Computed values

Compound & Symmetry & Case & Functional & Remark & Computed band gap [eV] & experimental value \\
\hline
K2HgSiS2Se2 & C2 & - & HSE06 hybrid DFT & - & 1.97 & - \\
cubic ordered Rb$_{0.75}$K$_{0.25}$H & No. 221 & - & DFT (PBEsol) & - & 2.40 & - \\
monoclinic Sn$_{2}$Si$_{3}$C$_{3}$ & No. 6 & keeping the Ge$_{2}$Si$_{3}$C$_{3}$ lattice & HSE06 hybrid DFT & - & 0.00 & - \\
Cu2Sn & Fd-3m & - & rMS-RPBEl & - & 0.00 & - \\
CaBeSe2 & Cm & - & HSE06 hybrid DFT & - & 2.81 & - \\
hexagonal Cr$_{2}$AlB & No. 194 & - & DFT-LDA & - & 0.00 & - \\
orthorhombic AlBNP & No. 25 & -1.2% [001] uniaxial strain & HSE06 hybrid DFT & - & 0.00 & - \\
orthorhombic Hf$_{3}$NbC$_{2}$N$_{2}$ & No. 65 & - & HISS+SOC & - & 0.00 & - \\
HgCd3Te4 & Amm2 & - & DFT-LDA & doubtful: the gap is so narrow that the bands may be crossed or inverted & 0.02 & Cd0.75Hg0.25Te (alloy, F-43m): optical gap 1.15 eV (film, electrodeposited as x = 0.72, annealed at 300 C with Hg loss, optical absorption) \\
monoclinic ZrTi$_{2}$S$_{2}$Se$_{4}$ & No. 12 & - & r2SCAN+rVV10 & doubtful: the gap is so narrow that the bands may be crossed or inverted & 0.03 & - \\
monoclinic Li$_{2}$ScRhO$_{4}$ & No. 10 & - & M06-HF & - & 11.72 & - \\
hexagonal YRuAl & No. 187 & keeping the YRuGa lattice & HSE06 hybrid DFT & - & 0.00 & - \\